{"formula": "Ag at the Σ3 (111)[1-10] symmetric tilt grain boundary in bcc W", "case": "one solute atom per 0.70 nm²", "xc": "RPBE", "remark": "the same calculation in r2SCAN missed its lab check", "E_seg at the most favorable segregation site, relative to a substitutional site in bulk W (negative if bound) [eV]": -1.30}
{"formula": "Cl/Cu(111) with 9.1 Cl per nm² added to the bare surface", "case": "one impact of a neutral 15 eV Ar atom, incident along the normal, on a line that passes 0.84 Å from Cl 1.6 Å above the top and 0.17 Å from Cu 0.4 Å below the top, slab at 0 K", "xc": "r2SCAN molecular dynamics", "remark": "one trajectory, not a mean", "largest depth attained by Ar along the inward normal from the uppermost host atom (negative above it) [angstrom]": -1.92, "projectile–Cl distance of closest approach [angstrom]": 1.86, "projectile–Cu distance of closest approach [angstrom]": 2.47}
{"formula": "CH4 on CH3-covered, Si-terminated Mo3Si(110) (CH3 coverage 7.4 nm⁻²)", "case": "1.35 nm² cell", "xc": "rev-vdW-DF2", "remark": "this method missed its lab check on clean surfaces; the layer has a lower arrangement that the search missed", "energy of adsorption (negative = exothermic) [eV]": -0.12, "change in adsorption energy relative to the clean surface (positive = weaker binding) [eV]": 0.02}
{"formula": "α-Al2O3", "case": "Ca dopant on an Al site paired with a Hf dopant on an Al site (CaAl–HfAl), charge +1, spin 1/2, about C1 symmetry, nucleus: Ca with 6 O at 2.06 to 2.41 Å, part of the defect, 4.07 Å from the atom with the most spin", "xc": "r2SCAN on HSE06 geometries", "remark": "the isotropic part lacks core polarization", "⁴³Ca Fermi contact coupling [MHz]": -10.2, "anisotropic ⁴³Ca hyperfine constant b (A∥ = a + 2b) [MHz]": -3.85}
{"formula": "transition state of the gas-phase protolysis NbH3Cp2 + HCOOH → NbH3(HCOO)Cp + CpH", "case": "singlet path", "xc": "ωB97X-D3(BJ)", "H-C distance (forming bond) [angstrom]": 1.34, "Mayer bond order of the incipient H···C bond": 0.50}
{"formula": "Ge vacancy near the SiO2/Si0.5Ge0.5(001) interface (Si0.5Ge0.5 strained to Si)", "case": "9.1 Å into the Si0.5Ge0.5 from interface 2, at a site bonded to 2 Ge + 2 Si", "xc": "HSE", "remark": "one site in one model; one charge is only metastable; a nearby site is lower; a lower state of another sort isn't counted; not converged with the cell's size; this method missed its lab check", "Fermi level position above the Si0.5Ge0.5 VBM where the stable charge state changes between -2 and -3 [eV]": 1.00, "EC − Et (-2/-3, Si0.5Ge0.5) [eV]": -0.27, "trap energy ET − EV for the -2/-3 transition, with respect to the a-SiO2 valence band [eV]": 5.71, "EC − Et (-2/-3, a-SiO2) [eV]": 1.77}
{"formula": "4H-SiC", "sg": "P63mc", "case": "S on C's site next to interstitial C, on the hexagonal site of C, net spin 1 μB at charge +1 and 0 μB at charge 0, in a metastable form at charge +1", "xc": "HSE", "remark": "it has rearranged away from the named sites", "ΔQ (+1/0) [amu^½ Å]": 1.13, "largest single-atom relaxation between charge states +1 and 0 [angstrom]": 0.12}
{"formula": "isolated manganese adatom on an unsupported 2H-WSe2 monolayer", "xc": "dielectric-dependent range-separated hybrid r2SCAN", "favored charge state with the Fermi energy at the gap centre [e]": 1, "maximum stable charge state [e]": 1, "most negative stable charge state [e]": 0.00}
{"formula": "the reaction AlBrI2* → AlI2* + Br* on Al-terminated D023-ZrAl3(110)", "xc": "rev-vdW-DF2", "remark": "this method missed its lab check", "transition-state energy relative to the adsorbed reactant [eV]": 0.02, "transition-state energy referenced to the vapour-phase reactant [eV]": -2.55}
{"formula": "conversion of H2O2 and Zn(OH)(SeH)(H2O)2 to H2O and Zn(OH)(OSeH)(H2O)2 in an aqueous medium", "case": "undissociated molecules at 1 mol/L in pure water, no explicit solvent", "xc": "DLPNO-CCSD(T)/CBS//B3LYP-D4 plus ωB97M-V/SMD solvation", "remark": "checked against only a few measurements", "ΔG at 25 °C [kJ mol⁻¹]": -161.6}
{"formula": "clean β-Ga2O3(010) slab", "case": "surface Ga atom (bonded to 4 O; 0.5 Å below the adsorbate-free surface's top heavy atom) beside reacted BCl3 (split into BCl2 (on Ga and O) and Cl (on Ga)), coverage 0.73 per nm²", "xc": "r2SCAN on r2SCAN+rVV10 geometries", "remark": "the surface is metastable, as it has a lower form; other products may be lower", "Bader effective charge of gallium in the ground state [e]": 1.84, "Bader charge on Ga in the core-hole state, including the charge of the hole [e]": 2.18}
{"formula": "oxygen vacancy near the interface between Al2O3 and Ga-terminated GaAs(001)", "case": "0.1 Å into the amorphous Al2O3 from interface 2, the lower cation-terminated (001) face of GaAs against Al2O3, at a site bonded to 1 Al + 2 Ga", "xc": "r²SCAN", "remark": "one site in one model; one charge is only metastable; the same calculation in HSE06 missed its lab check", "Fermi level position above the GaAs VBM where the stable charge state changes between +1 and 0 [eV]": -0.42}
{"formula": "Ti2N", "sg": "P42/mnm", "case": "interstitial Pd", "xc": "RPBE on r2SCAN geometries", "remark": "not checked against measurements", "heat of solution of Pd from bulk palladium [eV]": 3.68}
{"formula": "formation of PtHBrCl2(CO) from PtCl2(CO) and HBr by gas-phase oxidative addition", "xc": "PW6B95-D3(BJ)//ωB97X-D3(BJ)", "remark": "the same calculation in ωB97M-V missed its lab check on activation energies", "enthalpy of the singlet transition state relative to the separated reactants at 298 K [kJ mol⁻¹]": -8.5}
{"formula": "a-GaZnO (Ga:Zn = 1:2)", "case": "Zn atom (bonded to 4 O; 3.44 Å from the defect) at an O vacancy holding one H (charge +1; as H on metal; the missing O was bonded to 4 Zn; nearest metals Zn at 1.7 Å, Zn at 1.9 Å, Zn at 2.1 Å, Zn at 2.4 Å and Zn at 3.4 Å)", "xc": "LAK on r2SCAN geometries", "remark": "such values missed their lab check; a learned potential made the glass", "⁶⁷Zn C_Q [MHz]": 32.6}
{"formula": "Si3Ge (P-4m2) with P on 1.04% of the Si sites (3.8×10²⁰ cm⁻³)", "case": "ordered alloy, periodic array of neutral dopants, site beside 4 Si, at the undoped r2SCAN lattice, site symmetry -42m, no spin-orbit coupling", "xc": "LAK on r2SCAN geometries", "remark": "not checked against measurements; another form is close in energy, and other methods may prefer it; the sampled k-points may miss some valleys", "Fermi energy measured from the bottom of the conduction band in the dopant-free host with as many added electrons and a uniform neutralizing background [eV]": 0.266}
{"formula": "GeO2/Ge(001) interface", "case": "O atom (bonded to 2 Ge at 1.74 to 1.80 Å with an angle of 167°; 1.8 Å from the defect's centre; 0.5 Å into the Ge from the interface) at a Ge dangling bond (backed by two Ge and one O) (charge -1; 0.3 Å into the Ge from the interface) in a stack", "xc": "r2SCAN ΔSCF on HSE06 geometries", "remark": "atoms' shifts narrowly missed their lab check; one small model of the interface; includes this model's interface dipole", "O 1s binding energy shift relative to the average inside the defect-free amorphous GeO2 [eV]": -2.09}
{"formula": "amorphous oxide with a metal composition of In:Ga:Zn = 5:1:3", "case": "O atom (bonded to 2 In and 2 Zn; 3.48 Å from the defect) at interstitial H (charge -1; as a hydroxyl; nearest metals Ga at 2.3 Å, Zn at 2.4 Å, In at 2.7 Å, Zn at 2.8 Å and In at 2.9 Å)", "xc": "LAK on r2SCAN geometries", "remark": "such values missed their lab check; a learned potential made the glass; it may ionize in a larger cell; metals trap two of the electrons, and in HSE06 such forms are almost never as stable as charge +1; includes a lasting rearrangement of the glass", "C_Q(¹⁷O) [MHz]": -3.01}
{"formula": "reaction Rh(MeCp)(chd)* + H* → Rh(chd)* + MeCpH* on Rh(211)", "case": "MeCpH: 1-methylcyclopentadiene, chd: 1,3-cyclohexadiene", "xc": "harmonic transition-state theory on RPBE//rev-vdW-DF2", "remark": "an adsorbate's ring lies on the surface, and has nearly left its metal; the saddle is only one stage's, and another may be higher; a lower path, on which other bonds change too, may exist; DFT didn't follow the whole path", "log10 of the forward rate constant in site⁻¹ s⁻¹ at 200 °C and unit coverages": 1.9, "log10 of the forward rate constant in site⁻¹ s⁻¹ at 300 °C and unit coverages": 3.8, "log10 of the forward rate constant in site⁻¹ s⁻¹ at 400 °C and unit coverages": 5.2}
{"formula": "the reaction SiHI3* → SiHI2* + I* on Si-terminated HfSi(210) (axes b < c < a)", "xc": "RPBE//rev-vdW-DF2", "remark": "not checked against measurements; an adsorbate has partly split", "reaction energy at infinite separation of the adsorbed species [eV]": -1.04}
{"formula": "HBr adsorbed on fluorinated wurtzite ZnO(0001), with 5.6 bridging F per nm²", "case": "coverage 0.92 per nm², reacted: split into Br (on Zn) and H (on O), 1 Br-H bond opened", "xc": "rev-vdW-DF2//r2SCAN+rVV10", "remark": "not checked against measurements; the slab has an unscreened polarization field", "adsorption energy of the reacted state relative to the gas-phase molecule (negative if exothermic) [eV]": -1.36}
{"formula": "cubic ordered Ga0.75Al0.25P", "sg": "P-43m, No. 215", "case": "O dopant on a P site (OP), an ordered alloy", "xc": "DD-RSH-CAM", "remark": "a charge may not be stable; this method missed its lab check on levels", "ZPL (h⁺ capture at q = 0) [eV]": 1.52, "structural relaxation energy after a defect of charge 0 captures a hole [eV]": 0.45, "average vibrational quantum for hole capture by a center of charge 0 [meV]": 31, "Huang–Rhys factor S (lower bound, hole capture, q = 0)": 14.6, "classical barrier for nonradiative hole capture in charge state 0 [eV]": 0.63, "PL band maximum ħω_max for radiative capture of a VBM hole in charge state 0 [eV]": 1.07}
{"formula": "reaction Co(iPr-amd)2* → Co(iPr-amd)* + iPr-amd* on Co/Si-terminated CoSi(100) precovered with 1.9 N(CH3)2 per nm²", "case": "1.56 nm² cell, iPr-amd: N,N'-diisopropylacetamidinate", "xc": "harmonic transition-state theory on r2SCAN+rVV10//rev-vdW-DF2", "remark": "the same calculation in rev-vdW-DF2 missed its lab check on clean surfaces' barriers; the energy of spin polarization is rev-vdW-DF2's; close to its periodic image, so may depend on the cell's size; the barrier may be far too high, as the path may not begin at the reactant's lowest pose; the surface itself rearranges; the layer rearranges into a higher form than its reference, and a lower one may exist; only an estimate, as no saddle converged; the slab's lower magnetic state isn't used; may be too fast, as any rise to the separated fragments isn't counted; may be off by tenths of an eV, from the treatment of spin; may be bound too weakly, as this method favours another spin", "log10(k1/s⁻¹), forward step, T = 200 °C": -12.8, "log10(k1/s⁻¹), forward step, T = 300 °C": -8.3, "log10(k1/s⁻¹), forward step, T = 400 °C": -5.1}
{"formula": "rhombohedral AlLaO3", "sg": "R-3c, No. 167", "case": "Bi dopant on a La site (BiLa)", "xc": "HSE", "distance between Bi and its nearest neighbor O in the 0 charge state [angstrom]": 2.39, "distance of the Bi atom from the lattice site, charge 0 [angstrom]": 0.09, "distance between Bi and its nearest neighbor O in the -1 charge state [angstrom]": 2.45, "distance of the Bi atom from the lattice site, charge -1 [angstrom]": 0.01, "distance between Bi and its nearest neighbor O in the -2 charge state [angstrom]": 2.47, "distance of the Bi atom from the lattice site, charge -2 [angstrom]": 0.10}